DFT results

At the TASK level, N-vacancy defect near the interface between Si3N4 and Si(001) (0.1 Å deep in Si, measured from interface 1) (remark: one site in one model; shallow levels aren't counted) shows a stable charge state at the Si VBM of 1 e and a most stable charge state for a Fermi level at the Si conduction-band edge of -1 e.
At the transition-state theory on ωB97M-V//r²SCAN+rVV10 level, dimethylbis(methylcyclopentadienyl)hafnium adsorbed on a full inhibitor layer of acetic acid (bound by AcOH + OH* → C2H3O2* + H2O; 3.4 per nm²) on a-SiO2 with a surface OH coverage of 4.1 per nm² (supercell area of 1.45 nm²) (remark: not checked against measurements; one patch of a glass that a learned potential made; the slab has a lower form; with estimated vibrations) shows a kB T² d ln k_des/dT for molecular desorption at 250 °C of 0.87 eV, a common logarithm of k_des in s⁻¹ for the molecularly adsorbed species leaving intact at 150 °C of 8.0, a common logarithm of k_des in s⁻¹ for the molecularly adsorbed species leaving intact at 250 °C of 10.0 and a common logarithm of k_des in s⁻¹ for the molecularly adsorbed species leaving intact at 350 °C of 11.3.
According to transition-state theory on rev-vdW-DF2 on r²SCAN+rVV10 geometries, a lone Xe atom on a substrate-free pristine SiO2 bilayer with a hexagonal lattice (remark: not checked against measurements; rough, by a factor of ten or more; no tunnelling) has a common logarithm of the passage rate in s⁻¹ through one opening from gas at 1 bar and 25 °C of -46.6 and a common logarithm of the passage rate in s⁻¹ through one opening from gas at 1 bar and 400 °C of -17.6.
According to one-shot HSE06 on r²SCAN+rVV10 orbitals and geometries, a free-standing (001) slab of nonpolar orthorhombic (Pbcn) HfO2 with 8 cation layers (Miller indices referred to a 4.9 × 5.7 × 5.2 Å cell, clean surface) (remark: not checked against measurements; the k-mesh can miss a band edge) has a VBM depth below the mean vacuum level of the two faces of 7.61 eV, an electron affinity χ (two-surface average) of 2.36 eV and a calculated band gap (counting any surface states) of 5.25 eV.
According to PBEsol on HSE06 geometries, the complex formed by an oxygen vacancy and a hafnium vacancy in HZO [No. 7] (polar orthorhombic phase, Hf and Zr in alternate (001) planes, charge -1, spin 1/2, on the O site with 2 Hf and 1 Zr at a mean 2.11 Å, about C1 symmetry, nucleus: Hf with 7 O at 2.06 to 2.25 Å, 3.82 Å from the atom with the most spin) (remark: this charge is never the stable one; the isotropic part lacks core polarization) has an isotropic component of the ¹⁷⁷Hf hyperfine tensor of -7.50 MHz and a dipolar ¹⁷⁷Hf hyperfine coupling constant T (A∥ = a_iso + 2T) of 1.42 MHz.
According to HSE06 on r²SCAN geometries, an O atom (bonded to 1 In and 3 Zn at 1.97 to 2.12 Å) in amorphous phase of InGaZnO4 (270 K/ps quench) (quenched sample no. 7, free of defects) (remark: such values missed their lab check; a learned potential made the glass) has a NQCC C_Q for ¹⁷O of 1.94 MHz.
According to scalar-relativistic r²SCAN, an isolated H⁰–Al⁰ atom pair (most stable electronic state found within the spin-unrestricted approach) has a ⟨S^2⟩ at 0.6 Å separation of 0.00, a ⟨S^2⟩ at 0.7 Å separation of 0.00, a ⟨S^2⟩ at 0.8 Å separation of 0.00, a ⟨S^2⟩ at 0.9 Å separation of 0.00, a ⟨S^2⟩ at 1 Å separation of 0.00 and a ⟨S^2⟩ at 1.1 Å separation of 0.00.
At the LAK ΔSCF on r²SCAN geometries level, an O atom (neighbours Ga at 1.84 Å (which has 4 O), Ga at 1.86 Å (4 O), In at 2.27 Å (5 O)) in amorphous In-Ga-Zn-O (In:Ga:Zn = 2:2:1) (quenched sample no. 6, free of defects) (remark: not checked against measurements; a learned potential made the glass) shows an O 1s core-level binding energy shift relative to the O average in the defect-free film of 0.24 eV.
At the PBEsol + Boltzmann transport level, D022 HfGa3 [No. 139] (remark: the same calculation in r2SCAN missed its lab check) shows an electrical resistivity due to phonon scattering at 373 K, current along a of 13.9 micro-ohm cm, an electrical resistivity due to phonon scattering at 373 K, current along c of 15.3 micro-ohm cm and a phonon-limited electrical resistivity at 373 K, averaged over directions of 14.4 micro-ohm cm.
According to hybrid DFT (HSE06), the complex formed by hydrogen at an interstitial site and a substitutional bismuth impurity in silicon (lowest-energy structure taken separately for each charge) has a P_min (q = 0), lowest principal value of the elastic dipole tensor Pij (P > 0 for expansion) of 9.4 eV, a P2 (q = 0), elastic dipole tensor eigenvalue with P1 ≤ P2 ≤ P3 (positive for expansion) of 9.4 eV and a maximum eigenvalue of the elastic dipole tensor Pij for q = 0 (positive = expansive) of 11.5 eV.
At the transition-state theory on optB88-vdW//r²SCAN+rVV10 level, the reaction CH3S* + H2 → MeSH + H* at a full inhibitor layer of methanethiol (bound by MeSH + OH* → CH3S* + H2O; 4.5 per nm²) on a-Al2O3 with a surface OH coverage of 7.2 per nm² (1.11 nm² supercell, gas pressure 10 Pa) (remark: r2SCAN+rVV10 missed its lab check on layers' densities and losses; one patch of a glass that a learned potential made; the slab has a lower form) shows an Arrhenius Ea of the reaction from the adsorbed state at 250 °C of 1.58 eV, a log10 of the forward rate constant from the adsorbed state (s⁻¹) at 250 °C of -4.8, a log10(k_rev/s⁻¹) at 250 °C of 3.1, an Arrhenius-form activation energy for release of the gaseous product from the surface at 250 °C of 0.60 eV, a log10 of the first-order rate constant for desorption of the gaseous product in s⁻¹ at 250 °C of 9.9 and a log10 of the reactive sticking probability at 250 °C of -17.3.
At the r²SCAN on r²SCAN+rVV10 geometries level, a surface Ru atom (bonded to 9 Ru, and to Cl of the adsorbate; level with the adsorbate-free surface's top heavy atom; one of 2 alike) beside intact adsorbed Si2Cl6 on bare Ru(0001) surface (adsorbate coverage of 0.99 per nm²) (remark: at best metastable, as a reacted form is lower) shows a net Bader charge of the ruthenium atom in the ground state of 0.01 e and a Q_Bader of Ru (final state, incl. core-hole charge) of -0.26 e.
At the LAK + Boltzmann transport with a constant mean free path level, alpha-titanium (structure optimized with r2SCAN) (remark: the same calculation in r2SCAN missed its lab check; the lattice has imaginary phonons at 295 K in one or more functionals) shows a single-band carrier concentration at 295 K from the absolute value of the mean RH of 5.08 ×10²² cm⁻³ and a Hall mobility at 295 K divided by the mean free path in nm of 1.00 cm²/Vs.
At the r²SCAN+rVV10 level, the reaction Si-O + HCl → Si-Cl + H-O of one molecule with one Si-O bond in amorphous Si42C10O64 cell representing H-free SiOC with 9 at.% C (at one Si–O–Si linkage of 92°, 1.65 Å breaking bond selected for a low-energy saddle point, target Si bonded to 3 O and 1 C, leaving O to 2 Si) (remark: not checked against measurements; the glass is a bond-switching model) shows an E(pre-reaction complex) − E(empty glass) − E(free molecule) of -0.55 eV.
At the DFT-LDA level, substitutional Co on Ru sites at the Σ3 (112)[1-10] STGB in CsCl-structured RuAl (solute concentration per unit boundary area: 4.59 nm⁻²) (remark: the solute changed the boundary's structure) shows a magnetic moment at the Co solute site of 0.89 μB.
According to r²SCAN+rVV10, the reaction H(g) + CH3* → CH4(g) (abstraction by a radical) at a surface C atom on otherwise H-covered 4H-SiC(000-1) (a neighbouring C bears H, 0.98 nm² cell) (remark: its k-points omit Γ, so the gap may be too wide) has a vacuum-referenced LUMO level of the slab after the step and desorption of any gaseous product of -2.99 eV.